α-cristobalite SiO2(101) at a hydroxyl coverage of 4.9 nm⁻² (one OH per silanol Si), reaction O-Al(acac)2* + H2O + H2O → O-Al(OH)(acac)* + Hacac + H2O (co-reactant's ligand exchange; following O-H* + Al(acac)3 → O-Al(acac)2* + Hacac; the grafted Al is bonded to one O of the surface), computational cell spanning 1.63 nm^2
functional: RPBE//r2SCAN+rVV10
remark: r2SCAN+rVV10 missed its lab check on barriers; no saddle was found
Ea (from the adsorbed state): 0.23 eV
overall energy barrier including desorption (largest rise from any state to a subsequent one): 0.89 eV